Simulation summary

Formula; Space group; Functional; Width of the hyperbolic range of photon energy [eV]; Chroma C*; Lightness L*; Redness a*; Yellowness b*; Least plasma energy over polarisations [eV]
Pd2Ga; Pnma; r2SCAN; 0.00; 7; 82; 1; 7; 3.53